[DFT (LDA)] NaRa2O6Br (space group Fm-3m), -1.5% biaxial strain in the (001) plane: theoretical band gap = 0.87 eV